Simulation summary

Formula; Space group; Theory; Bulk modulus [GPa]
ScCo2Pb intermetallic; Fm-3m; r²SCAN; 104
Fe4Al3Ge (iron aluminum germanide); Im-3m; GGA-PBEsol; 202
Hg3ZnSeTe3; Pmm2; GAM; 30
Ag3In2GaO6 (silver indium gallium oxide); C2/m; MACE-MPA-0 (machine-learned potential); 109
Ta2MoNi intermetallic; P4/mmm; EAM (force field); 176
BeCd3Te4; Cm; r²SCAN; 43
NaCd2ScSe3S; Cm; GGA-PBEsol; 42
Rh5Co; P4/mmm; PET-OMat-S (machine-learned potential); 196
Nb8Hf intermetallic; I4/mmm; GFN1-xTB (tight binding); 90
ordered AlP0.8Sb0.2; Imm2; GFN1-xTB (tight binding); 71
RhCu2In; I-4m2; GGA-PBEsol; 164
Sc3GaO (scandium gallium oxide); Pm-3m; GGA-PBEsol; 114